Computed values

Task: estimate the HSE06 result for interstitial H near the SiO2/Si(001) interface (0.6 Å deep in the amorphous SiO2 measured from interface #1, number of Si bonds 2 for charge +1 e and 1 for charge -1 e) (remark: one site in one model; its depth differs with its charge; this method missed its lab check; includes rebonding).
Answer: configuration coordinate displacement ΔQ for the +1/-1 transition 6.9 amu^½ Å

Q: What does DD-r2SCAN give for the tantalum–hydrogen complex (Ta_Hf–H_i) in ordered Hf0.5Zr0.5O2 (space group No. 7) (spin magnetic moments of 0 and 1 μB in charge states 0 and -1, respectively, metastable in charge state -1)?
A: The configuration coordinate displacement ΔQ for the 0/-1 transition is 1.51 amu^½ Å and the ΔR_max between charge states 0 and -1 is 0.11 Å.

Task: estimate the HISS result for a substitutional palladium impurity at the magnesium site in magnesium oxide (MgO) (space group No. 225) (spin magnetic moments of 1 and 0 μB in charge states -1 and -2, respectively).
Answer: configuration coordinate displacement ΔQ for the -1/-2 transition 2.60 amu^½ Å and ΔR_max between charge states -1 and -2 0.19 Å

Task: estimate the DD-r2SCAN result for the oxygen–vacancy complex (O_N–v_Ga) in hexagonal gallium nitride (spin magnetic moments of 1 and 0 μB in charge states -1 and -2, respectively).
Answer: configuration coordinate displacement ΔQ for the -1/-2 transition 1.71 amu^½ Å and ΔR_max between charge states -1 and -2 0.11 Å